Calculated properties

| crystal | symmetry | case | method | density of states within about 0.2 eV of the Fermi energy [states/eV per atom] | spin polarisation of the electronic states near the Fermi level [%] | highest spin magnetic moment among all atomic sites [Bohr magnetons] |
|---|---|---|---|---|---|---|
| GdAgGe | P-62m | -0.8% biaxial strain in the (0001) plane | DFT (LDA) | 0.181 | -16.90 | 6.934 |